Simulation summary

Q: What does rev-vdW-DF2 give for the reaction Ru(MeCp)2(g) + 12 HCOOH(g) → Ru(s) + 24 CO(g) + 19 H2(g) (remark: this method missed its lab check, putting depositions too far uphill)?
A: The electronic contribution to the reaction energy is 29.55 eV, the reaction Gibbs energy at 200 °C with all gaseous species at partial pressures of 1 bar is 4.62 eV, the reaction Gibbs energy at 300 °C with all gaseous species at partial pressures of 1 bar is 0.46 eV and the reaction Gibbs energy at 400 °C with all gaseous species at partial pressures of 1 bar is -3.72 eV.

Task: estimate the rev-vdW-DF2 result for the reaction Mo((CH3)3CN)2Cl2(g) + 5 HCOOH(g) → Mo(s) + 2 CH3CN(g) + 9 HCHO(g) + 2 HCl(g) + H2O(g) (remark: this method missed its lab check, putting depositions too far uphill).
Answer: electronic contribution to the reaction energy 12.67 eV, reaction Gibbs energy at 200 °C with all gaseous species at partial pressures of 1 bar 5.59 eV, reaction Gibbs energy at 300 °C with all gaseous species at partial pressures of 1 bar 4.34 eV and reaction Gibbs energy at 400 °C with all gaseous species at partial pressures of 1 bar 3.11 eV